Computed values

With r2SCAN+rVV10, we obtain for a 6-atom Sb cluster on bare rutile TiO2(110) (lowest heaped or upright form) (remark: depends on the slab's thickness) a shortest Sb-Sb distance within the cluster of 2.80 Å, a shortest distance to a surface O atom of 2.09 Å, a net Bader charge on the cluster of 0.54 e, a net Hirshfeld spin moment on the cluster of 0.0 μB and an adhesion energy against the free cluster frozen in this shape (positive if bound) of 2.62 eV.